Simulation summary

[r²SCAN] LaAs5 [P2_1/m]: single-crystal elastic constant C46 = 1.5 GPa
[r²SCAN] Ca2AuP2 [C2/m]: single-crystal elastic constant C46 = -6.0 GPa
[r²SCAN] BaAuScS3 [P2_1/m]: single-crystal elastic constant C11 = 71.8 GPa, single-crystal elastic constant C12 = 35.8 GPa, single-crystal elastic constant C13 = 49.1 GPa, single-crystal elastic constant C22 = 115 GPa, single-crystal elastic constant C23 = 38.3 GPa, single-crystal elastic constant C33 = 94.9 GPa
[r²SCAN] Rh3Sn4 [C2/m]: single-crystal elastic constant C46 = 19.2 GPa
[r²SCAN] MnFeSn [Cmcm]: single-crystal elastic constant C11 = 218 GPa, single-crystal elastic constant C12 = 96.6 GPa, single-crystal elastic constant C13 = 43.3 GPa, single-crystal elastic constant C22 = 175 GPa, single-crystal elastic constant C23 = 32.2 GPa, single-crystal elastic constant C33 = 180 GPa
[r²SCAN] LaMn10Si2 [C2]: single-crystal elastic constant C11 = 145 GPa, single-crystal elastic constant C12 = 23.2 GPa, single-crystal elastic constant C13 = 45.3 GPa, single-crystal elastic constant C22 = 124 GPa, single-crystal elastic constant C23 = 27.8 GPa, single-crystal elastic constant C33 = 138 GPa
[r²SCAN] LiSr2NH2 [Pnma]: single-crystal elastic constant C11 = 87.8 GPa, single-crystal elastic constant C12 = 18.5 GPa, single-crystal elastic constant C13 = 12.2 GPa, single-crystal elastic constant C22 = 102 GPa, single-crystal elastic constant C23 = 32.1 GPa, single-crystal elastic constant C33 = 38.2 GPa
[r²SCAN] Co2Ni8Ir [C2/m]: single-crystal elastic constant C46 = -6.5 GPa
[r²SCAN] Mg2Cr3VS8 [R-3m]: single-crystal elastic constant C11 = 141 GPa, single-crystal elastic constant C12 = 65.8 GPa, single-crystal elastic constant C13 = 56.4 GPa, single-crystal elastic constant C33 = 149 GPa, single-crystal elastic constant C44 = 16.1 GPa, single-crystal elastic constant C14 = 6.8 GPa
[r²SCAN] La4Al13 [C2/m]: single-crystal elastic constant C44 = 62.9 GPa, single-crystal elastic constant C55 = 17.2 GPa, single-crystal elastic constant C66 = 44.4 GPa, single-crystal elastic constant C15 = -7.7 GPa, single-crystal elastic constant C25 = 0.5 GPa, single-crystal elastic constant C35 = 7.9 GPa
[r²SCAN] TiTa2Ir3 [Cmmm]: single-crystal elastic constant C11 = 359 GPa, single-crystal elastic constant C12 = 245 GPa, single-crystal elastic constant C13 = 215 GPa, single-crystal elastic constant C22 = 360 GPa, single-crystal elastic constant C23 = 216 GPa, single-crystal elastic constant C33 = 441 GPa
[r²SCAN] Cd2OS [Cmc2_1]: single-crystal elastic constant C44 = 21.0 GPa, single-crystal elastic constant C55 = 19.7 GPa, single-crystal elastic constant C66 = 5.2 GPa